DFT-LDA predicts that tetragonal Mo2CrPdN (P4/mmm, No. 123) has a total magnetic moment per atom of 0.2 μB/atom.